Simulation summary

According to PET-OMat-S (machine-learned potential), the magnesium mercury sulfide MgHgS2 (I-42d, #122) has a lowest optical phonon at the zone centre (negative if imaginary) of 36.83 cm⁻¹, a mean lattice thermal conductivity at 300 K of 1.218 W/(m K), a lattice thermal conductivity across the c axis at 300 K of 1.210 W/(m K), a lattice thermal conductivity along the c axis at 300 K of 1.235 W/(m K) and a mean lattice thermal conductivity at 300 K with a single isotope of each element of 1.238 W/(m K). At the AM05 level, the magnesium zinc sulfide Mg4ZnS5 (R-3m, #166) shows a mean electron effective mass of 0.35 electron masses. At the r²SCAN+rVV10 level, Zr2SSeTe2 (P3m1, #156) (-3% (0001) biaxial strain, out-of-plane dimension fixed) shows a lowest optical phonon at the zone centre (negative if imaginary) of 27.47 cm⁻¹. At the optPBE-vdW level, the copper yttrium aluminum oxide Cu3Y2AlO6 (C2/m, #12) shows a volume of 13.8 Å³ per atom. At the GGA-PBEsol level, the indium gallium selenide InGaSe3 (P6_3/mmc, #194) (remark: without LO-TO splitting) shows a highest zone-center phonon frequency of 260 cm⁻¹. According to PBEsol0+SOC, the strontium cadmium oxide SrCdO2 (P3_121, #152) has a calculated band gap of 3.55 eV. According to GGA-PBEsol, the manganese antimonide MnSb2 (I4/mcm, #140) has a lowest optical phonon at the zone centre (negative if imaginary) of 91.41 cm⁻¹. At the HSE level, AlPS3Se (P1, #1) ((001) plane strained biaxially by +0.8%) shows a calculated smallest direct gap of 3.226 eV.